When a Cl-for-F substitution (Cl_F) in potassium copper fluoride (Pm-3m) (x_Cl = 4.17%) is calculated with r²SCAN, the length of lattice vector a is 4.039 Å, the ⟨d_NN⟩ (dopant site, 2-fold coordination) is 2.185 Å and the relative change in volume per atom is 3.040 %.

When CdAt2 (C2/m) is calculated with rVV10, the length of lattice vector a is 7.653 Å, the unit-cell edge length b is 4.426 Å and the c-axis lattice parameter is 7.493 Å.

We ran r²SCAN on a Br-for-Te substitution (Br_Te) (4-fold site) in TiZrTe3 (P-1) (1 in every 18 substituted) and found that its length of lattice vector a is 3.923 Å, its unit-cell edge length b is 7.159 Å, its c-axis lattice parameter is 9.940 Å, its ⟨d_NN⟩ (dopant site, 4-fold coordination) is 2.824 Å and its relative change in volume per atom is -1.095 %.

We ran r²SCAN on MoPO4 (Cmcm) (remark: not the ground state) and found that its length of lattice vector a is 5.251 Å, its unit-cell edge length b is 8.041 Å and its c-axis lattice parameter is 6.687 Å.

We ran r²SCAN on a Cd-for-Mo substitution (Cd_Mo) (site 2 of 2) in Mo2Zn3O9 (P21/m) (1 in every 4 substituted) and found that its length of lattice vector a is 7.774 Å, its unit-cell edge length b is 7.125 Å, its c-axis lattice parameter is 8.396 Å, its ⟨d_NN⟩ (dopant site, 4-fold coordination) is 2.157 Å and its relative change in volume per atom is 1.004 %.

We ran HSE on a Rh-for-vanadium substitution (Rh_V) (site 2 of 3) in V3Ba2O9 (P21) (1 in every 6 substituted) and found that its length of lattice vector a is 8.480 Å, its unit-cell edge length b is 5.890 Å, its c-axis lattice parameter is 9.379 Å, its ⟨d_NN⟩ (dopant site, 4-fold coordination) is 1.815 Å and its relative change in volume per atom is 0.864 %.

We ran r²SCAN on Lu5Sn3O (Fmmm) and found that its length of lattice vector a is 11.29 Å, its unit-cell edge length b is 11.29 Å and its c-axis lattice parameter is 13.47 Å.

When Au substituting for Pd (site 5 of 7) in Pd13Ag3 (Amm2) (1 in 26) is calculated with r²SCAN, the length of lattice vector a is 7.860 Å, the unit-cell edge length b is 7.971 Å, the c-axis lattice parameter is 7.871 Å, the ⟨d_NN⟩ (dopant site, 12-fold coordination) is 2.807 Å and the relative change in volume per atom is 0.532 %.